Calculated properties

Formula; Space group; Case; experiment; Theory; Remark; Formation energy per atom [eV/atom]
SnMoS4; -; 2D form; -; PBE; -; -0.3
MnP-type FeAs; -; -; formation enthalpy = -43.51 kJ/mol (westerveldite, 298.15 K); rSCAN; doubtful: it includes the strain energy of another functional's geometry; -0.1
normal spinel MgIn2O4; -; -; -; PW91; -; -2.0
orthorhombic VWO5; Pmc2_1, No. 26; -; -; PBEsol; -; -2.2
monoclinic SnGe3Se4; Pm, No. 6; -; -; rev-vdW-DF2; -; -0.3
monoclinic Lu3In2N5; C2/m, No. 12; -; -; LDA; doubtful; -1.4
BaCaF2Br2; R3m; -; -; PBE; doubtful: it includes the strain energy of another functional's geometry; -3.0
monoclinic HfPtS2Se2; P2/m, No. 10; -; -; r2SCAN; doubtful: it includes the strain energy of another functional's geometry; -1.0
orthorhombic Sr2PdAu3Ge4; I2_12_12_1, No. 24; -; -; PBEsol; -; -0.6
B1 AlSb; -; -; AlSb (F-43m): formation enthalpy = -50.2 kJ/mol; PET-OMat-S (machine-learned potential); -; 0.1
tetragonal WNbCo6; P4/mmm, No. 123; -; -; r2SCAN; -; 0.1
HfZr3O8; Pmm2; -; -; PBEsol; doubtful: it includes the strain energy of another functional's geometry; -3.5
rhombohedral TiAl2NbCo8; R3m, No. 160; -; -; r2SCAN; doubtful; -0.2
hexagonal Ta2N; P6_3/mmc, No. 194; -; Ta2N (hexagonal): formation enthalpy = -64.7 kcal/mol (298 K); rVV10; doubtful: it includes the strain energy of another functional's geometry; -0.7
V2SbAsS6; Cm; -; -; MACE-MPA-0 (machine-learned potential); doubtful: it includes the strain energy of another functional's geometry; -0.4
rhombohedral Au4Cu; R-3m, No. 166; -; -; PBE; -; 0.0
rhombohedral Fe2MnNi2; R-3m, No. 166; -; -; PBEsol; doubtful; 0.0
GaBNP; P-6m2; -; -; r2SCAN+D3(BJ); -; -0.1
cubic ScHfMn4; F-43m, No. 216; -; -; rev-vdW-DF2; doubtful: it includes the strain energy of another functional's geometry; -0.2
orthorhombic TiZr2NbSi8; Pmm2, No. 25; -; -; revTPSS; doubtful: it includes the strain energy of another functional's geometry; -0.7
CoPtFe; P3m1; -; -; PW91; doubtful: it includes the strain energy of another functional's geometry; 0.0
hexagonal Co3Pd; P-6m2, No. 187; -; -; vdW-DF2; doubtful: it includes the strain energy of another functional's geometry; 0.2
trigonal HgZn3Te4; P3m1, No. 156; -; -; r2SCAN+D3(BJ); doubtful: it includes the strain energy of another functional's geometry; -0.4
ZrVCN; P4/mmm; -; -; PET-MAD-S 1.6 (machine-learned potential); -; -1.0
beta-LiAsSe2; -; -; -; PBEsol; -; -0.6
trigonal InVCSn; P3m1, No. 156; -; -; PBEsol; doubtful: it includes the strain energy of another functional's geometry; 0.7
orthorhombic Gd3Ag2P4; Pnnm, No. 58; -; -; PBE+U; -; -0.9
monoclinic Sc4N3F3; C2, No. 5; -; -; PBE; doubtful: it includes the strain energy of another functional's geometry; -2.5
trigonal HfSi3C2Ge2; P3m1, No. 156; -; -; PET-OMAD-S (machine-learned potential); -; 0.0
cubic Ta2MoCd; Fm-3m, No. 225; -; -; PBEsol; -; 0.3
rhombohedral Mn2Ni4ZnSi; R-3m, No. 166; -; -; SevenNet-l3i5 (machine-learned potential); -; -0.3
monoclinic B4N3P; Cm, No. 8; -; -; PET-OMat-S (machine-learned potential); -; -0.6